Simulation summary

## WTaSi₄ in C2/m
r²SCAN results
resistivity times mean free path along worst axis: 28.6 ×10⁻¹⁶ Ω m²

## Sc2NiAuC in P4/mmm
r²SCAN results
interband ε2 (3 eV): 8.7
interband ε2 (5 eV): 7.7

## ordered Sr₂.₅Ca₀.₅Zn₂ in P4/mmm
r²SCAN results
formation energy: -0.13 eV/atom

## Sr5Ag2Ga2 in Cmce
r²SCAN results
field gradient Vzz (Ag): 2.08 ×10²¹ V/m²
field gradient's asymmetry (Ag): 0.94
field gradient Vzz (Ga): -5.89 ×10²¹ V/m²
field gradient's asymmetry (Ga): 0.53
quadrupole coupling size (Ga): 24.4 MHz
highest NQR line (Ga): 12.7 MHz

## BiGaSr₂As in P2₁/m
r2SCAN+rVV10 results
states at the Fermi level per eV per atom of its element (Sr 4d): 0.34
states at the Fermi level per eV per atom of its element (Ga 4s): 0.11
states at the Fermi level per eV per atom of its element (Ga 4p): 0.48
states at the Fermi level per eV per atom of its element (Bi 6s): 0.034
states at the Fermi level per eV per atom of its element (Bi 6p): 0.33
states at the Fermi level per eV per atom of its element (As 4s): 0.005

## WTlNaF₆ in P-31c
r2SCAN+U results
nearest neighbours (W–F): 1.98 Å
nearest neighbours (Na–F): 2.31 Å
nearest neighbours (Tl–F): 2.79 Å

## Ga₂RuCoLa in I-4m2
r²SCAN results
nearest neighbours (Co–Ga): 2.42 Å
nearest neighbours (Ru–Ga): 2.42 Å
nearest neighbours (La–Co): 3.25 Å

## InCuSiTe₄ in I-4
r2SCAN+rVV10 results
elastic constant (C11): 53.8 GPa
elastic constant (C12): 18.3 GPa
elastic constant (C13): 29.9 GPa
elastic constant (C33): 46.4 GPa
elastic constant (C44): 28.1 GPa
elastic constant (C66): 19.2 GPa

## Nb₂AgSe₄ in P3m1
r2SCAN+rVV10 results
states at the Fermi level per eV per atom of its element (Ag 4d): 0.024
states at the Fermi level per eV per atom of its element (Nb 4d): 1.32
states at the Fermi level per eV per atom of its element (Se 4p): 0.17

## Pt₂ZrSc in Cmcm
r²SCAN results
plasma frequency: 3.96 eV
rms Fermi velocity: 4.50 ×10⁵ m/s
resistivity times mean free path: 15.3 ×10⁻¹⁶ Ω m²
lowest plasma frequency: 2.42 eV
highest plasma frequency: 5.66 eV
resistivity times mean free path along best axis: 7.68 ×10⁻¹⁶ Ω m²

## CuSc₃Si₃ in C2/m
r²SCAN results
nearest neighbours (Cu–Si): 2.34 Å
nearest neighbours (Si–Si): 2.42 Å
nearest neighbours (Sc–Si): 2.73 Å

## In₂Cu₄Ti₃ in P-3m1
r²SCAN results
interband ε2 (3 eV): 14
interband ε2 (5 eV): 11

## ordered LaPd₂In₀.₅Al₀.₅ in P-3m1
r²SCAN results
computed band gap: 0.00 eV

## Au₈PdMg₂ in C2/m
r²SCAN results
interband ε2 (3 eV): 8.7
interband ε2 (5 eV): 4.7

## LaPbCsO₃ in P2₁/m
HSE06 results
computed least direct gap: 3.82 eV
computed band gap with spin-orbit coupling: 3.65 eV
computed least direct gap with spin-orbit coupling: 3.71 eV

## Sn₂Zn₂Ca in C2/m
r²SCAN results
mean interband ε2 from 800 to 2500 nm: 28

## Ga₃FeLa in Pm-3m
r²SCAN results
nearest neighbours (Fe–Ga): 2.31 Å
nearest neighbours (La–Ga): 3.26 Å

## In₅Pt₂Ba in Immm
r²SCAN results
elastic constant (C11): 106 GPa
elastic constant (C12): 55.3 GPa
elastic constant (C13): 33.2 GPa
elastic constant (C22): 129 GPa
elastic constant (C23): 55.7 GPa
elastic constant (C33): 101 GPa

## BeRbCl₃ in C2/m
r2SCAN+rVV10 results
formation energy: -2.02 eV/atom

## GdNa₃Cl₆ in R3
r2SCAN+rVV10 results
energy above hull: 15 meV/atom
cohesive energy: 3.91 eV/atom
density: 2.84 g/cm³

## Ca₃Sb₂ in Pnma
r2SCAN+rVV10 results
bulk over shear modulus: 1.58
longitudinal sound speed: 4.37 km/s
transverse sound speed: 2.56 km/s
mean sound speed: 2.84 km/s
Debye temperature: 267 K
minimum lattice thermal conductivity: 0.53 W/(m K)

## SnMn₃Li₄O₈ in C2/m
r2SCAN+U results
formation energy: -2.09 eV/atom

## Cu₂RhMg in F-43m
r²SCAN results
formation energy: -0.14 eV/atom

## Nb2V3Ga in R-3m
r²SCAN results
field gradient Vzz (Nb): -2.17 ×10²¹ V/m²
field gradient's asymmetry (Nb): 0.00
quadrupole coupling size (Nb): 16.8 MHz
highest NQR line (Nb): 2.80 MHz
field gradient Vzz (V): 3.16 ×10²¹ V/m²
field gradient's asymmetry (V): 0.12

## IrMg₂Sc₃ in Cmmm
r²SCAN results
permittivity at 633 nm (ε1): -4.3
permittivity at 633 nm (ε2): 20

## PmLiTe₂ in R-3m
r2SCAN+rVV10 results
hole mass (in the ab plane): 1.4 m_e
hole mass (along c): 0.23 m_e

## Lu₂BaTe₄ in Pnma
HSE06 results
computed least direct gap: 1.33 eV
computed band gap with spin-orbit coupling: 1.07 eV
computed least direct gap with spin-orbit coupling: 1.07 eV

## Ga₅InCu in P4/mmm
r²SCAN results
electrons per atom (filled shells, Ga 4s): 1.3
band centre from the Fermi level (filled shells, Ga 4s): -5.57 eV
electrons per atom (filled shells, Ga 4p): 1.9
band centre from the Fermi level (filled shells, Ga 4p): -3.92 eV

## TmGdCl₆ in C2
r2SCAN+rVV10 results
nearest neighbours (Tm–Cl): 2.59 Å
nearest neighbours (Gd–Cl): 2.67 Å

## NaPb2Cl5 in Cmcm
r2SCAN+rVV10 results
mean Bader charge (Na): 0.89 e
mean Bader charge (Pb): 1.34 e
mean Bader charge (Cl): -0.71 e

## Bi₂Pd₁₅Sr₂ in R-3m
r²SCAN results
volume: 18.3 Å³/atom

## AcPr₂Tl₃S₆ in C2/m
r2SCAN+rVV10 shifted to the HSE06 gap results
remark: 4f levels left out
computed onset above band gap: 0.75 eV
onset of direct absorption at 10 per μm: 3.89 eV
direct absorption at 589 nm: 0.00 per μm
efficiency of an ideal solar cell 0.5 μm thick by direct absorption: 2.6 %